Computed values

GaRhSr$_{2}$(11$\bar{2}$0) surface (R3m), 6.4 Å thin film by HSE06 -> calculated band gap 0.0 eV